Computed values

At the HSE06-D3(BJ) on r²SCAN+rVV10 geometries level, a parallel bilayer of H-WTe2 on GaS in AbbA CaC stacking (bottom-up stacking notation, uppercase anions, strained into a commensurate 1×1 cell) (remark: not checked against measurements; sensitive to the layer spacing, which this method didn't relax) shows an energy relative to AbbA BcB stacking of -20 meV per unit cell.